1. PbCa₄O₅ (I4/m, tetragonal): HSE (remark: doubtful: the cell's symmetry or starting geometry may have kept it from a lower structure) average nearest-neighbor distance 2.354 Å, c-axis length 4.897 Å